First-principles data

When PF3(ads) on (Al,Rh)-terminated RhAl(110) with Al(CH3)(ads) already present at 5.9 nm⁻² (1.01 nm² cell) is calculated with RPBE//rev-vdW-DF2 (remark: the same calculation in rev-vdW-DF2 missed its lab check on clean surfaces; the layer rearranges into a higher form than its reference, and a lower one may exist), the E_ads (negative if bound) is 0.25 eV and the adsorption energy difference from the bare surface (positive if weaker) is 1.45 eV.

We ran RPBE//rev-vdW-DF2 on Mo(PhMe)2 adsorbed on Mo(110) precovered with 9.1 O per nm² (1.75 nm² cell) (remark: the same calculation in rev-vdW-DF2 missed its lab check on clean surfaces; includes a transfer of charge that depends on the cell, and is probably overstated) and found that its E_ads (negative if bound) is -0.43 eV.

We ran RPBE//rev-vdW-DF2 on CH4 adsorbed on Al-terminated γ-TiAl(110) precovered with 4.4 Al(CH3) per nm² (1.37 nm² cell) (remark: the same calculation in rev-vdW-DF2 missed its lab check on clean surfaces) and found that its E_ads (negative if bound) is 0.18 eV and its adsorption energy difference from the bare surface (positive if weaker) is 0.14 eV.

When RuCl4 adsorbed on the Ru(0001) surface precovered with 4.9 × 10^14 C2H5/cm² (1.02 nm² cell) is calculated with optB88-vdW//rev-vdW-DF2 (remark: the same calculation in rev-vdW-DF2 missed its lab check on clean surfaces; the layer rearranges into a higher form than its reference, and a lower one may exist; the layer has a lower arrangement that the search missed; the search may have missed a lower arrangement of the layer), the E_ads (negative if bound) is -4.26 eV.

When Al(CH3)3 adsorbed on Al-terminated Al3Ta(110) precovered with 7.2 Br per nm² (1.4 nm² cell) is calculated with RPBE//rev-vdW-DF2 (remark: the same calculation in rev-vdW-DF2 missed its lab check on clean surfaces; the surface itself rearranges; the layer rearranges into a lower form than its reference; the layer has a lower arrangement that the search missed; may include a further rebuilding of the surface), the E_ads (negative if bound) is 0.36 eV.

When Ta(NtBu)(NEt2)3 adsorbed on bare bixbyite In2O3(111) (coverage 0.56 per nm², intact) is calculated with HSE06-D3//r2SCAN+rVV10 (remark: not checked against measurements), the adsorption energy E_ads (negative = exothermic) is -2.67 eV.

We ran HSE06-D3//r2SCAN+rVV10 on GaMe3 adsorbed on zinc-blende ZnS(110), with one H2S for each top Zn, a third of them split into SH and H (coverage 0.82 per nm², intact) (remark: not checked against measurements) and found that its adsorption energy E_ads (negative = exothermic) is -0.85 eV.

When AlH(CH3)2_ad on the IrAl(110) facet terminated by both Al and Ir and already bearing F adatoms at an areal density of 9.8 nm⁻² (1.02 nm² cell) is calculated with RPBE//rev-vdW-DF2 (remark: the same calculation in rev-vdW-DF2 missed its lab check on clean surfaces; the surface itself rearranges; the layer rearranges into a higher form than its reference, and a lower one may exist; an adsorbed state may be short-lived; it may split as it lands; the layer has a lower arrangement that the search missed; the search may have missed a lower arrangement of the layer; may include a further rebuilding of the surface), the E_ads (negative if bound) is -3.05 eV.

We ran r2SCAN+rVV10//rev-vdW-DF2 on a SiH3CH3 surface species on the mixed Co–Si termination of CoSi(100) with cyclopentadienyl (Cp) preadsorbed at an areal density of 1.9 nm⁻² (1.56 nm² cell) (remark: the same calculation in rev-vdW-DF2 missed its lab check on clean surfaces; it may split as it lands; the slab's lower magnetic state isn't used) and found that its E_ads (negative if bound) is -1.42 eV.

When RhH(PF3)4 adsorbed on the Rh(111) surface precovered with 7.6 × 10^14 O atoms/cm² (1.57 nm² cell) is calculated with optB88-vdW//rev-vdW-DF2 (remark: the same calculation in rev-vdW-DF2 missed its lab check on clean surfaces; an adsorbed state may be short-lived; it may split as it lands; the layer has a lower arrangement that the search missed; the search may have missed a lower arrangement of the layer), the E_ads (negative if bound) is -0.92 eV.

We ran rev-vdW-DF2//r2SCAN+rVV10 on SiHCl3 on chlorinated rutile TiO2(110) (2.6 terminal Cl and 2.6 bridging Cl per nm²) (coverage 0.87 per nm², intact) (remark: not checked against measurements; depends on the slab's thickness) and found that its adsorption energy E_ads (negative = exothermic) is -0.53 eV.

When MeOH adsorbed on fluorinated wurtzite ZnO(0001), with 5.6 bridging F per nm² (coverage 0.92 per nm², intact) is calculated with r2SCAN+rVV10 (remark: not checked against measurements; the slab has an unscreened polarization field; a bond of the surface opens), the adsorption energy E_ads (negative = exothermic) is -1.26 eV.